Computed values

[r2SCAN+rVV10] amorphous SiO2 with 4.1 OH/nm², (1,3-cyclohexadiene)(p-cymene)ruthenium adsorbed on a full inhibitor layer of acetic acid (bound by AcOH + OH* → C2H3O2* + H2O; 3.4 per nm²), less one molecule per cell,, 1.45 nm² surface unit cell (remark: one patch of a glass that a learned potential made; the slab has a lower form): shortest H–O distance between the molecule and the surface (H in the molecule, O in the surface) = 2.46 Å, z(Ru, precursor) − z(top heavy atom, undisturbed layer) = 0.2 Å, net Bader charge of the adsorbed molecule = 0.02 e